According to LDA (VWN), V$_{3}$Ti$_{3}$C$_{2}$N$_{4}$ (P3m1) has a calculated band gap E$_{g}$ of 0.00 eV.
At the HSE06 level, In$_{2}$CuNb (P4/mmm) shows a DOS near E$_{F}$ (about ±0.2 eV) of 0.200 states/eV per atom, a mean Fermi velocity ⟨v$_{F}$⟩ of 7.813 10⁵ m/s, a G$_{Hill}$ of 65.30 GPa, a modulus of elasticity (Hill average) of 165.8 GPa, an elastic tensor component C$_{11}$ of 198.7 GPa and an elastic tensor component C$_{12}$ of 70.68 GPa.
According to r2SCAN+D3(BJ), Pt$_{2}$SnS$_{2}$Te$_{4}$ (C2/m) has a formation energy from the elements of -0.43 eV atom⁻¹.
According to r²SCAN, SnNiSrN (P4/nmm) has a formation energy from the elements of -0.46 eV atom⁻¹.